Simulation summary

AlZr$_2$ in I4/mcm, averaged over orientations, single crystal with fully diffuse surfaces; RPBE + a Boltzmann size-effect model (remark: not checked against measurements; its bulk resistivity comes from a calculation that missed its lab check); film resistivity ρ at t = 5 nm, T = 295 K: 65.3 micro-ohm cm; film resistivity ρ at t = 10 nm, T = 295 K: 58.4 micro-ohm cm; film resistivity ρ at t = 20 nm, T = 295 K: 55.2 micro-ohm cm; film resistivity ρ at t = 50 nm, T = 295 K: 53.4 micro-ohm cm
LuGe2 in Cmcm, averaged over orientations, single crystal with fully diffuse surfaces; RPBE + a Boltzmann size-effect model (remark: not checked against measurements; its bulk resistivity comes from a calculation that missed its lab check); film resistivity ρ at t = 5 nm, T = 295 K: 40.8 micro-ohm cm; film resistivity ρ at t = 10 nm, T = 295 K: 33.4 micro-ohm cm; film resistivity ρ at t = 20 nm, T = 295 K: 29.6 micro-ohm cm; film resistivity ρ at t = 50 nm, T = 295 K: 27.5 micro-ohm cm